DFT results

orthorhombic ZrTiN (space group Cmmm, #65) | anisotropic Eliashberg theory in PBEsol | superconducting temperature by anisotropic Eliashberg theory 0.8 K
cubic Sc3InO (space group Pm-3m, #221) | anisotropic Eliashberg theory in PBEsol | superconducting temperature by anisotropic Eliashberg theory 0.0 K
Li2Au3Sn (space group P-3m1) | anisotropic Eliashberg theory in PBEsol | superconducting temperature by anisotropic Eliashberg theory 0.8 K
rhombohedral Y2PI2 (space group R-3m, #166) | anisotropic Eliashberg theory in PBEsol | superconducting temperature by anisotropic Eliashberg theory 0.0 K
hexagonal CaNiAsH2 (space group P-6m2, #187) | anisotropic Eliashberg theory in PBEsol | superconducting temperature by anisotropic Eliashberg theory 0.4 K
tetragonal Zr3Cd2 (space group I4/mmm, #139) | anisotropic Eliashberg theory in PBEsol | superconducting temperature by anisotropic Eliashberg theory 0.7 K
cubic Ac3Sn (space group Pm-3m, #221) | anisotropic Eliashberg theory in PBEsol | superconducting temperature by anisotropic Eliashberg theory 2.8 K
BaIn2 (space group Imma) | anisotropic Eliashberg theory in PBEsol | superconducting temperature by anisotropic Eliashberg theory 0.0 K
tetragonal RaSrSb (space group I4/mmm, #139) | anisotropic Eliashberg theory in PBEsol | superconducting temperature by anisotropic Eliashberg theory 0.0 K
trigonal LiCo2Se4 (space group P-3m1, #164) | anisotropic Eliashberg theory in PBEsol | superconducting temperature by anisotropic Eliashberg theory 0.0 K
trigonal TaVOs (space group P3m1, #156) | anisotropic Eliashberg theory in PBEsol | superconducting temperature by anisotropic Eliashberg theory 0.0 K
HfZrB2 (space group Amm2) | anisotropic Eliashberg theory in PBEsol | superconducting temperature by anisotropic Eliashberg theory 1.3 K
SrYIr4 (space group F-43m) | anisotropic Eliashberg theory in PBEsol | superconducting temperature by anisotropic Eliashberg theory 11.7 K
ThRhSi (space group P63/mmc) | anisotropic Eliashberg theory in PBEsol | superconducting temperature by anisotropic Eliashberg theory 13.3 K
rhombohedral Ra3Pt2 (space group R-3m, #166) | anisotropic Eliashberg theory in PBEsol | superconducting temperature by anisotropic Eliashberg theory 0.0 K
tetragonal TaHgPbBi (space group P4/nmm, #129) | anisotropic Eliashberg theory in PBEsol | superconducting temperature by anisotropic Eliashberg theory 3.7 K
tetragonal CaN2 (calcium pernitride) (space group I4/mmm, #139) | anisotropic Eliashberg theory in PBEsol | superconducting temperature by anisotropic Eliashberg theory 1.1 K
BaPb (space group Cmcm) | anisotropic Eliashberg theory in PBEsol | superconducting temperature by anisotropic Eliashberg theory 0.0 K
LuGe3 (space group Cmcm) | anisotropic Eliashberg theory in PBEsol | superconducting temperature by anisotropic Eliashberg theory 1.4 K
tetragonal LiLuTl2 (space group P4/mmm, #123) | anisotropic Eliashberg theory in PBEsol | superconducting temperature by anisotropic Eliashberg theory 0.2 K
tetragonal NaAgIn4Pb (space group P4/mmm, #123) | anisotropic Eliashberg theory in PBEsol | superconducting temperature by anisotropic Eliashberg theory 3.3 K
cubic NaMgPdH6 (space group F-43m, #216) | anisotropic Eliashberg theory in PBEsol | superconducting temperature by anisotropic Eliashberg theory 81.7 K
cubic ReTc3 (space group Pm-3m, #221) | anisotropic Eliashberg theory in PBEsol | superconducting temperature by anisotropic Eliashberg theory 15.1 K
hexagonal SrTaN2 (space group P63/mmc, #194) | anisotropic Eliashberg theory in PBEsol | superconducting temperature by anisotropic Eliashberg theory 9.3 K